Simulation summary

## monoclinic zirconia, C atom occupying an O lattice site next to a Ta atom occupying a Zr lattice site (CO–TaZr), charge -1, on the O site with 4 Zr at 2.15 to 2.27 Å
DFT (r2SCAN) results
remark: such values missed their lab check
initial-state O 1s core-level binding-energy shift relative to the perfect crystal (single atom 3.4 Å from the defect center, lower value of the 2 inequivalent sites at that distance): -0.29 eV
initial-state chemical shift of the oxygen 1s binding energy, referenced to the perfect lattice, for the atom with the higher value of 2 distinct kinds lying 3.4 Å from the centre of the defect: -0.20 eV
initial-state O 1s core-level shift ΔEB with respect to the perfect crystal for the atom at 3.5 Å from the defect centre: -0.20 eV
initial-state O 1s core-level shift ΔEB with respect to the perfect crystal for the atom at 3.7 Å from the defect centre: -0.21 eV
initial-state O 1s core-level shift ΔEB with respect to the perfect crystal for the atom at 4.4 Å from the defect centre: -0.26 eV
initial-state O 1s core-level shift ΔEB with respect to the perfect crystal for the atom at 4.7 Å from the defect centre: -0.30 eV